First-principles data

Br2Zn [R-3m, #166] by r2SCAN+rVV10 -> total magnetic moment per atom 0.0 μ_B/atom